Computed values

PET-OMat-S (machine-learned potential) run on Au3Ag3La2Ca in P-62m, hexagonal finished: polycrystalline transverse sound velocity = 1.122 km/s, Θ_D (elastic) = 130.2 K
PET-OMat-S (machine-learned potential) run on Mn2Cu2Rb2Te3S in C2, monoclinic (remark: not the ground state) finished: polycrystalline transverse sound velocity = 1.459 km/s, Θ_D (elastic) = 159.4 K
PET-OMAD-S (machine-learned potential) run on Pt5PdB4 in C2, monoclinic finished: polycrystalline transverse sound velocity = 2.288 km/s, Θ_D (elastic) = 334.2 K
PET-OMat-S (machine-learned potential) run on Na4K2RbCsSe4 in I4mm, tetragonal finished: polycrystalline transverse sound velocity = 1.759 km/s, Θ_D (elastic) = 184.2 K
SevenNet-l3i5 (machine-learned potential) run on In3ZnPt4Mg4 in P-43m, cubic finished: polycrystalline transverse sound velocity = 1.071 km/s, Θ_D (elastic) = 131.5 K
MACE-MPA-0 (machine-learned potential) run on Zn7S3Te3Se in Cm, monoclinic finished: polycrystalline transverse sound velocity = 2.164 km/s, Θ_D (elastic) = 247.5 K
DFT-PBEsol run on CrScO4 in I4_1/amd, tetragonal finished: polycrystalline transverse sound velocity = 3.619 km/s, Θ_D (elastic) = 537.8 K
MACE-MPA-0 (machine-learned potential) run on Mo2Ir5Pt in Amm2 finished: polycrystalline transverse sound velocity = 3.148 km/s, Θ_D (elastic) = 427.5 K
DFT-PBEsol run on CuZn3MnZr in R3m, rhombohedral finished: polycrystalline transverse sound velocity = 2.946 km/s, Θ_D (elastic) = 404.3 K
PET-MAD-S 1.6 (machine-learned potential) run on Pb4Cs4I9Br3 in Pm, monoclinic finished: polycrystalline transverse sound velocity = 1.094 km/s, Θ_D (elastic) = 102.8 K
SevenNet-l3i5 (machine-learned potential) run on CdZn2CuSc3Si2 in Amm2, orthorhombic finished: polycrystalline transverse sound velocity = 2.533 km/s, Θ_D (elastic) = 327.2 K
PET-OMAD-S (machine-learned potential) run on Hg2Cd5MgSe8 in Cm, monoclinic finished: polycrystalline transverse sound velocity = 1.514 km/s, Θ_D (elastic) = 167.3 K